First-principles data

N1 O4 Sc1 Ti2 (Cmcm, no. 63)
functional: r2SCAN
crystal density: 3.82 g/cm³
crystal binding energy relative to isolated atoms: 6.81 eV atom⁻¹

As1 S1 Sc1 (P4/nmm, no. 129)
functional: r2SCAN
crystal density: 4.62 g/cm³
energy above the convex hull of competing phases: 59 meV/atom
crystal binding energy relative to isolated atoms: 4.80 eV atom⁻¹
D(E_F): 0.08 per eV per atom

Pb2 Te3 Tl2 (R3̄m, no. 166)
functional: optB86b-vdW
crystal density: 8.21 g/cm³
energy above the convex hull of competing phases: 24 meV/atom

Ca1 F24 Ni8 (R32, no. 155)
functional: r2SCAN
crystal density: 4.12 g/cm³
energy above the convex hull of competing phases: 35 meV/atom
crystal binding energy relative to isolated atoms: 4.01 eV atom⁻¹
D(E_F): 0.18 per eV per atom

silver gallium ditelluride (I4̄2d, no. 122)
functional: r²SCAN+rVV10
crystal density: 5.96 g/cm³
energy above the convex hull of competing phases: -25 meV/atom
crystal binding energy relative to isolated atoms: 3.10 eV atom⁻¹
lab value: density 6.05 g/cm³ (chalcopyrite, X-ray), cohesive energy 2.81 eV per atom (heat of atomization)

B2 C2 Hf2 Zr1 (R3̄m, no. 166)
functional: r2SCAN
crystal density: 10.13 g/cm³
energy above the convex hull of competing phases: 61 meV/atom
crystal binding energy relative to isolated atoms: 7.59 eV atom⁻¹
D(E_F): 0.14 per eV per atom

Cu2 O3 Sr1 (Cmmm, no. 65)
functional: r²SCAN+U
crystal density: 5.50 g/cm³
energy above the convex hull of competing phases: 10 meV/atom

YPtSi3 (I4mm)
functional: r2SCAN
crystal density: 7.08 g/cm³
energy above the convex hull of competing phases: 75 meV/atom
crystal binding energy relative to isolated atoms: 5.52 eV atom⁻¹
D(E_F): 0.29 per eV per atom

Cr2 Li5 O12 V5 (P1, no. 1)
functional: r²SCAN+U
crystal density: 4.55 g/cm³
energy above the convex hull of competing phases: 11 meV/atom

Fe1 P8 Ru1 (C2, no. 5)
functional: r2SCAN
crystal density: 4.53 g/cm³
energy above the convex hull of competing phases: 43 meV/atom
crystal binding energy relative to isolated atoms: 4.20 eV atom⁻¹

Mn1 O6 Te1 Tl2 (P3̄1c, no. 163)
functional: r2SCAN
crystal density: 6.54 g/cm³
energy above the convex hull of competing phases: -48 meV/atom
crystal binding energy relative to isolated atoms: 4.03 eV atom⁻¹

Cu1 Nd1 O3 (Pnma, no. 62)
functional: r²SCAN+U
crystal density: 6.92 g/cm³